Simulation summary

Within r2SCAN+rVV10, a neutral Mg-on-Sc antisite (next to 12 Fe, 1 Mg and 3 Sc) in MgSc3Fe8 (space group R3m) (36-atom cell, from the pure elements) (remark: doubtful: it includes the strain energy of another functional's geometry) is found to have a ΔEf of 1.17 eV.
A neutral aluminum vacancy defect (site 2 of 2) in GaAl₃P₂As₂ (space group Amm2) (32-site supercell, all Δμ = 0 relative to the elemental phases) was studied in r2SCAN meta-GGA, where its ΔEf equals 5.01 eV.
A neutral lead vacancy defect in Sr₃PbTe₄ (space group Pmmm) (32-site supercell, all Δμ = 0 relative to the elemental phases) was studied in r2SCAN+rVV10 (remark: doubtful: it includes the strain energy of another functional's geometry), where its ΔEf equals 3.22 eV.
A neutral zirconium vacancy defect in ZrTa₂Nb₃ (space group P4/mmm) (24-site supercell, all Δμ = 0 relative to the elemental phases) was studied in HSE06 hybrid DFT (remark: doubtful: it includes the strain energy of another functional's geometry), where its ΔEf equals 3.18 eV.
Within HSE06 hybrid DFT, a neutral phosphorus vacancy defect (site 1 of 2) in BaMnP₂O₇ (space group P1̄) (44-site supercell, all Δμ = 0 relative to the elemental phases) is found to have a ΔEf of 11.95 eV.
Within DFT (PBEsol), a neutral platinum vacancy defect (next to 4 Mo and 8 Pt) in MgMoPt₆ (space group P4/mmm) (32-site supercell, all Δμ = 0 relative to the elemental phases) is found to have a ΔEf of 1.83 eV.
Within DFT (PBEsol), the neutral rhodium self-interstitial in ZrRhAs (space group F4̄3m) (24-site supercell, all Δμ = 0 relative to the elemental phases) is found to have a ΔEf of 2.07 eV.
Within r2SCAN+D3(BJ)-ATM, the neutral hydrogen self-interstitial in Fr₂MgH₄ (space group I4/mmm) (35-site supercell, all Δμ = 0 relative to the elemental phases) is found to have a ΔEf of 2.40 eV.